adsorbate-free Co(0001), surface Co atom (bonded to 9 Co, and to O of the adsorbate; 0.1 Å above the adsorbate-free surface's top heavy atom; one of 3 alike) beside intact adsorbed OH, coverage 1.19 per nm² by RPBE ΔSCF on r2SCAN+rVV10 geometries (remark: its calibration, in a metal, may not carry over; about the mean of a spin-split line) → Co 2p3/2 core-level binding energy relative to E_F (calibrated against one experimental peak) 778.14 eV